Simulation summary

According to r²SCAN, Mg2Rh3Al2 (I4/mmm, tetragonal) has a theoretical density of 6.62 g/cm3, a signed distance to the hull of all other phases (positive above) of 4 meV per atom, an E_coh per atom of 4.72 eV per atom and a DOS at E_F of 0.13 per eV per atom.
At the r²SCAN+rVV10 level, Pb2SnBrF5 (Cm, monoclinic) shows a theoretical density of 7.30 g/cm3 and an E_coh per atom of 4.05 eV per atom.
According to r²SCAN+rVV10, Li4Ag2PbSi (R-3m, rhombohedral) has a theoretical density of 6.06 g/cm3, a signed distance to the hull of all other phases (positive above) of 27 meV per atom, an E_coh per atom of 2.84 eV per atom and a DOS at E_F of 0.15 per eV per atom.
According to r²SCAN, Y3Ir2 (R-3, rhombohedral) has a theoretical density of 9.23 g/cm3, a signed distance to the hull of all other phases (positive above) of 20 meV per atom, an E_coh per atom of 6.15 eV per atom and a DOS at E_F of 0.54 per eV per atom.